DFT results

## CrTaC2 [P4/mmm]
DFT-PBE results
isotropic aggregate VP: 7.067 km/s
S-wave velocity of the polycrystalline material: 4.216 km/s
Debye temperature from elastic constants: 637.6 K

## B2Al3P2As3 [Imm2]
DFT-PBEsol results
isotropic aggregate VP: 6.919 km/s
S-wave velocity of the polycrystalline material: 3.962 km/s
Debye temperature from elastic constants: 500.0 K

## B1 indium(III) nitride
SevenNet-0 (machine-learned potential) results
isotropic aggregate VP: 5.585 km/s
S-wave velocity of the polycrystalline material: 2.885 km/s
Debye temperature from elastic constants: 408.2 K
experiment: InN (P63mc): Debye temperature = 660 K (298 K)

## L12 Pt3Sn [Pm-3m]
MACE-MPA-0 (machine-learned potential) results
isotropic aggregate VP: 3.942 km/s
S-wave velocity of the polycrystalline material: 1.690 km/s
Debye temperature from elastic constants: 222.4 K

## ZrCu2Ag [Fm-3m]
MACE-MPA-0 (machine-learned potential) results
isotropic aggregate VP: 4.412 km/s
S-wave velocity of the polycrystalline material: 2.120 km/s
Debye temperature from elastic constants: 281.1 K

## Ag3Sb [Pm-3m]
SevenNet-l3i5 (machine-learned potential) results
isotropic aggregate VP: 3.209 km/s
S-wave velocity of the polycrystalline material: 1.173 km/s
Debye temperature from elastic constants: 146.2 K

## L12 MnZn3 [Pm-3m]
PET-OMat-S (machine-learned potential) results
remark: not the ground state
isotropic aggregate VP: 5.730 km/s
S-wave velocity of the polycrystalline material: 2.993 km/s
Debye temperature from elastic constants: 424.7 K

## cubic cesium trichlorostannate [Pm-3m]
PET-OMat-S (machine-learned potential) results
isotropic aggregate VP: 3.223 km/s
S-wave velocity of the polycrystalline material: 1.673 km/s
Debye temperature from elastic constants: 169.1 K

## LaPb3 [Pm-3m]
rev-vdW-DF2 results
isotropic aggregate VP: 2.609 km/s
S-wave velocity of the polycrystalline material: 1.291 km/s
Debye temperature from elastic constants: 136.8 K

## Rb2NaYF6 [Fm-3m], in the Cs2NaYF6 lattice
PET-MAD-S 1.6+D3(BJ) (machine-learned potential) results
isotropic aggregate VP: 3.902 km/s
S-wave velocity of the polycrystalline material: 2.325 km/s
Debye temperature from elastic constants: 292.0 K

## LiCoSc2 [Fm-3m]
SevenNet-0 (machine-learned potential) results
isotropic aggregate VP: 4.890 km/s
S-wave velocity of the polycrystalline material: 2.069 km/s
Debye temperature from elastic constants: 271.4 K

## fcc Fe [Fm-3m]
DFT-PBEsol results
remark: not the ground state; doubtful
isotropic aggregate VP: 7.790 km/s
S-wave velocity of the polycrystalline material: 4.537 km/s
Debye temperature from elastic constants: 697.9 K
experiment: Fe (Im-3m): longitudinal speed of sound = 5.85 km/s (plate (bulk) velocity), transverse speed of sound = 3220 m/s; Fe (α, Im-3m): Debye temperature = 470 K

## L12 Pt3Mn [Pm-3m]
DFT-PBE results
isotropic aggregate VP: 4.398 km/s
S-wave velocity of the polycrystalline material: 2.289 km/s
Debye temperature from elastic constants: 308.3 K

## Cs2AgLaCl6 [Fm-3m]
PET-MAD-S 1.6 (machine-learned potential) results
isotropic aggregate VP: 3.138 km/s
S-wave velocity of the polycrystalline material: 1.555 km/s
Debye temperature from elastic constants: 161.9 K

## SnSi5Ge6 [Pm]
GFN1-xTB (tight binding) results
isotropic aggregate VP: 5.477 km/s
S-wave velocity of the polycrystalline material: 2.956 km/s
Debye temperature from elastic constants: 341.6 K

## Mo6SiAs [Pm-3]
MACE-MPA-0 (machine-learned potential) results
isotropic aggregate VP: 6.323 km/s
S-wave velocity of the polycrystalline material: 2.812 km/s
Debye temperature from elastic constants: 382.1 K

## CdSc2O4 [Fd-3m]
SevenNet-0+D3(BJ) (machine-learned potential) results
isotropic aggregate VP: 6.564 km/s
S-wave velocity of the polycrystalline material: 3.228 km/s
Debye temperature from elastic constants: 457.2 K

## strontium boride (SrB6) [Pm-3m]
DFT-PBE results
isotropic aggregate VP: 9.283 km/s
S-wave velocity of the polycrystalline material: 5.685 km/s
Debye temperature from elastic constants: 851.4 K
experiment: Debye temperature = 889 K

## Hg4Te3Se [P-43m]
DFT (LDA) results
remark: doubtful
isotropic aggregate VP: 2.813 km/s
S-wave velocity of the polycrystalline material: 1.190 km/s
Debye temperature from elastic constants: 125.6 K

## HfNb3N4 [Pm-3m]
MACE-MPA-0 (machine-learned potential) results
isotropic aggregate VP: 6.540 km/s
S-wave velocity of the polycrystalline material: 2.734 km/s
Debye temperature from elastic constants: 411.3 K

## rock-salt SnP [Fm-3m]
PET-OMat-S (machine-learned potential) results
isotropic aggregate VP: 4.607 km/s
S-wave velocity of the polycrystalline material: 2.687 km/s
Debye temperature from elastic constants: 317.1 K

## niobium metal (Nb), under 2 GPa pressure
GFN1-xTB (tight binding) results
isotropic aggregate VP: 4.516 km/s
S-wave velocity of the polycrystalline material: 2.210 km/s
Debye temperature from elastic constants: 278.2 K
experiment: Nb (Im-3m) at ambient pressure: longitudinal speed of sound = 5068 m/s (293 K), transverse speed of sound = 2092 m/s, or 2.092 km/s (293 K); Nb (bcc, Im-3m) at ambient pressure: Debye temperature = 275 K (298 K)

## Cr4CN3 [Pm-3m], at 7.5 GPa
PET-OMat-S (machine-learned potential) results
isotropic aggregate VP: 7.992 km/s
S-wave velocity of the polycrystalline material: 4.292 km/s
Debye temperature from elastic constants: 698.2 K

## ordered Ba0.5Ca0.5ZrO3 [Fm-3m]
SevenNet-0 (machine-learned potential) results
isotropic aggregate VP: 7.314 km/s
S-wave velocity of the polycrystalline material: 4.134 km/s
Debye temperature from elastic constants: 556.0 K